Task: estimate the r2SCAN meta-GGA result for TaHfLuO6 [Cc].
Answer: calculated least direct gap 4.12 eV